At the r²SCAN level, an In atom (bonded to 4 O at 2.05 to 2.10 Å) in InGaZnO4 in a low-density amorphous state at 5.24 g/cm³ (pristine structure from quench run 5) (remark: such values missed their lab check, which had only other elements; a learned potential made the glass) shows a quadrupole coupling C_Q of ¹¹⁵In of 303 MHz and a field-gradient asymmetry η of 0.52.